Task: estimate the RPBE ΔSCF on r2SCAN+rVV10 geometries result for a surface Ti atom (bonded to 5 N, and to N of the adsorbate; 0.2 Å above the adsorbate-free surface's top heavy atom) beside the adsorbed product of the step Hf(NEtMe)4 → Hf(NEtMe)3* + NEtMe* on bare TiN(100) (coverage 0.86 per nm²) (remark: its lab check passed, but had no case like this; its calibration, in a metal, may not carry over; the product may have lower forms).
Answer: Ti 2p3/2 core-level binding energy relative to E_F (calibrated against one experimental peak) 455.19 eV

Q: What does PBEsol ΔSCF on r2SCAN+rVV10 geometries give for a surface Ti atom (bonded to H and 8 Si; level with the adsorbate-free surface's top heavy atom) beside adsorbed atomic H on bare C54-TiSi2(001) (coverage 0.64 per nm²) (remark: its lab check passed, but had no case like this; the thin slab distorts; the surface is metastable, as it has a lower form; its calibration, in a metal, may not carry over)?
A: The Ti 2p3/2 core-level binding energy relative to E_F (calibrated against one experimental peak) is 453.82 eV.

Q: What does PBEsol ΔSCF on r2SCAN+rVV10 geometries give for a surface Ti atom (bonded to 4 O, and to 2 F of the adsorbate; 1.6 Å below the adsorbate-free surface's top heavy atom; one of 2 alike) beside reacted MoF6 (split into F5MoO (with O from the slab, on Ti) and F (on Ti)) on hydroxylated anatase TiO2(001), with 4.7 terminal OH per nm² (coverage 0.78 per nm²) (remark: its lab check passed, but had no case like this; the real surface's full reconstruction is left out; its calibration, in a metal, may not carry over; other products may be lower; less sure for a transition metal in a compound)?
A: The E_B(Ti 2p3/2) (adsorbate-free surface E_vac = 0, calibrated to one experimental line) is 463.25 eV.